formula & symmetry & case & functional & calculated electronic band gap [eV] \\
\hline
Hf1 O1 & P$\bar{6}$2m & uniaxial strain ε = -1% along [11$\bar{2}$0] & PBEsol & 0.00 \\